| formula | space group | system | functional | remark | result | experiment |
|---|---|---|---|---|---|---|
| Ir2PdZn4 | I4/mmm | - | HSE | - | density of states within about 0.4 eV of the Fermi energy 0.160 states/eV per atom | - |
| Nb5Si3 | P63/mcm | Gd substituting for Nb (8-fold site), 1 in 20 | HSE | - | density of states within about 0.4 eV of the Fermi energy 0.524 states/eV per atom; spin polarization near EF -2.31 %; total spin magnetic moment of the cell 8.809 μ_B; largest atomic spin magnetic moment 7.124 μ_B | - |
| MnPtTe4 | P2/m | - | r²SCAN | - | density of states within about 0.4 eV of the Fermi energy 0.416 states/eV per atom; spin polarization near EF 10.57 %; largest atomic spin magnetic moment 3.392 μ_B | - |
| Mn2Pd3 | I4/mmm | - | HSE | not the ground state | density of states within about 0.4 eV of the Fermi energy 0.271 states/eV per atom; spin polarization near EF -17.96 %; largest atomic spin magnetic moment 4.412 μ_B | Mn2Pd3 (phase not stated): ordered moment = 4.3 μB (for Mn, neutron diffraction) |
| Cu2InO4 | I4_1/a | neutral In-on-Cu antisite defect, supercell size: 28 atoms | DFT-LDA | - | density of states within about 0.4 eV of the Fermi energy 0.428 states/eV per atom; total spin magnetic moment of the cell 0.000 μ_B; largest atomic spin magnetic moment 0.000 μ_B | - |
| Sn5Te6 | C2/m | In replacing Sn (site 1 of 3), substituted fraction x = 1/15 | EV93 | - | density of states within about 0.4 eV of the Fermi energy 0.466 states/eV per atom | - |
| TiAu4Zn3 | P4/mmm | neutral missing Ti atom, supercell size: 32 atoms | r2SCAN+SOC | - | density of states within about 0.4 eV of the Fermi energy 0.455 states/eV per atom | - |
| Y3AlN | Cmcm | - | vdW-DF3-opt2 | - | density of states within about 0.4 eV of the Fermi energy 0.752 states/eV per atom | - |
| Mg2RhAl3 | R-3m | - | r2SCAN+rVV10 | - | density of states within about 0.4 eV of the Fermi energy 0.322 states/eV per atom | - |
| CsCl-type nickel monoaluminide | - | Si replacing Ni, substituted fraction x = 1/16 | GGA-PBEsol | - | density of states within about 0.4 eV of the Fermi energy 0.372 states/eV per atom | - |
| WRh8 | I4/mmm | - | HSE | - | density of states within about 0.4 eV of the Fermi energy 0.637 states/eV per atom | - |
| Hf2ZrTiSi8 | C222 | - | SCAN | - | density of states within about 0.4 eV of the Fermi energy 0.307 states/eV per atom | - |
| V2Co2Zn | P4/mbm | neutral missing Co atom, supercell size: 30 atoms | r²SCAN | - | density of states within about 0.4 eV of the Fermi energy 0.784 states/eV per atom | - |
| titanium monosilicide | Cmcm | - | AM05 | - | density of states within about 0.4 eV of the Fermi energy 0.473 states/eV per atom | - |
| TaMoN | P4/nmm | - | DFT-LDA | - | density of states within about 0.4 eV of the Fermi energy 0.290 states/eV per atom | - |
| FeCo2PtNi4 | Pmmm | Zn substituting for Fe, 1 in 4 | r²SCAN | - | density of states within about 0.4 eV of the Fermi energy 0.787 states/eV per atom; spin polarization near EF -64.03 %; total spin magnetic moment of the cell 36.31 μ_B; largest atomic spin magnetic moment 2.967 μ_B | - |
| LaAl2Si2 | I4/mmm | neutral Si-on-Al antisite, 45-atom cell | r2SCAN+SOC | - | density of states within about 0.4 eV of the Fermi energy 0.490 states/eV per atom | - |
| Hf2TiC3 | P-3m1 | neutral Hf-on-Ti antisite, 48-atom cell | BEEF-vdW | - | density of states within about 0.4 eV of the Fermi energy 0.156 states/eV per atom | - |
| Mo2Ga2C | P6_3/mmc | Al replacing Mo, 25% Al doping | DFT-LDA | - | density of states within about 0.4 eV of the Fermi energy 0.404 states/eV per atom | - |
| Pt13Ag3 | Amm2 | In replacing Ag (next to 1 Ag and 11 Pt), substituted fraction x = 1/6 | HISS | - | density of states within about 0.4 eV of the Fermi energy 0.747 states/eV per atom | - |
| hexagonal zirconium monoxide | P-62m | Zn replacing Zr (6-fold site), substituted fraction x = 1/18 | r²SCAN | - | density of states within about 0.4 eV of the Fermi energy 0.246 states/eV per atom | - |
| PdAu5In2 | Pbam | Sn replacing In, substituted fraction x = 1/8 | HSE | - | density of states within about 0.4 eV of the Fermi energy 0.285 states/eV per atom | - |
| Pt5Pd3 | P4/mmm | - | r²SCAN | - | density of states within about 0.4 eV of the Fermi energy 1.497 states/eV per atom | - |
| HfFe4Al8 | I4/mmm | - | HSE | - | density of states within about 0.4 eV of the Fermi energy 0.322 states/eV per atom; spin polarization near EF -20.88 %; largest atomic spin magnetic moment 2.483 μ_B | - |
| SnSi5CGe5 | Pmm2 | - | GGA-PBEsol | - | density of states within about 0.4 eV of the Fermi energy 0.152 states/eV per atom | - |
| NbWSe3Te | P3m1 | - | optB88-vdW | - | density of states within about 0.4 eV of the Fermi energy 0.520 states/eV per atom | - |
| Ca2Pd6Sn | P-3 | neutral Ca-on-Pd antisite defect, supercell size: 27 atoms | HSE | - | density of states within about 0.4 eV of the Fermi energy 0.309 states/eV per atom | - |
| CaPtAuAl2 | P4/nmm | neutral N interstitial, supercell size: 30 atoms | r²SCAN | - | density of states within about 0.4 eV of the Fermi energy 0.421 states/eV per atom | - |
| Sc2HfB6 | P6/mmm | neutral B self-interstitial, supercell size: 27 atoms | GGA-PBEsol | - | density of states within about 0.4 eV of the Fermi energy 0.182 states/eV per atom | - |
| V6PtGa | Pm-3 | Al replacing Ga, substituted fraction x = 1/4 | r²SCAN | - | density of states within about 0.4 eV of the Fermi energy 1.115 states/eV per atom | - |
| 1T-platinum ditelluride | - | Nb replacing Pt, 16.7% Nb doping | MS0 | - | density of states within about 0.4 eV of the Fermi energy 0.347 states/eV per atom | - |
| Ba2SrAg | Pnma | - | MS-PBEl | - | density of states within about 0.4 eV of the Fermi energy 1.188 states/eV per atom | - |